First-principles data

compound & space group & case & method & density of states N(E) averaged over approximately E$_{F}$ ± 0.4 eV [states/eV per atom] \\
\hline
Hf$_{3}$Ti$_{2}$Ge$_{3}$ & P6$_{3}$/mcm & neutral titanium vacancy defect (VTi), 32-atom cell & PBEsol & 0.595 \\
MAX-phase V$_{2}$GaC & - & chromium-on-vanadium substitution ($\mathrm{Cr_{V}}$), 1 in 16 & HSE12s & 0.441 \\
Cu4BiP10 & R3m & Ge substituting for Bi, 1 in 4 & PBEsol & 0.150 \\
Ba$_{2}$YAg$_{3}$Bi$_{4}$ & P$\bar{4}$m2 & - & vdW-DF2 & 0.432 \\